Zn3GaAlSe6 (R3), (11-20) surface, ending in Se (out of Zn2Se3) over Zn, from the bulk band edges; HSE06; ionization potential (IP) 6.3 eV